Computed values

Calculations on tetragonal Li2OSb2Ti2 (space group I4/mmm, tetragonal) with r2SCAN+rVV10 yield a total magnetic moment per atom of 0.0 μ_B/atom. Calculations on triclinic Ba24CrO36Zr5 (space group P-1, triclinic) with r2SCAN yield a calculated density of 6.06 g/cm3, a signed distance to the hull of all other phases (positive above) of 61 meV atom⁻¹ and a cohesive energy of 5.81 eV per atom. With r2SCAN+rVV10, we obtain for orthorhombic LaPdSn (210) (space group Pnma, orthorhombic) a surface energy of 1.1 J/m2. With r2SCAN, we obtain for hexagonal CuSbSr (11-24) (space group P6_3/mmc, hexagonal) an ionization potential (IP) of 3.5 eV. Calculations on WC-type ruthenium monoboride (11-21) with r2SCAN yield a surface energy of 2.8 J/m2. With vdW-DF-cx, we obtain for Bi2In2Te5 (space group P-3m1) an exfoliation energy normalised by in-plane area of 26.2 meV Å⁻², a monolayer ionization potential of 4.975 eV, a 2D magnetization M_2D of a freestanding layer of 0 μB per nm², a computed bulk-to-monolayer band-gap widening of 0.00 eV and a vacuum level difference across the freestanding monolayer of 0.00 eV. Calculations on afwillite (Ca3Si2O6(OH)2·2H2O) with DD-RSH-CAM yield an offset of the lowest direct gap above the band gap calculated with DD-RSH-CAM of 0.07 eV. Calculations on La3Ga5O12 (space group Ia-3d) with PBEsol yield a computed energy gap of 3.0 eV.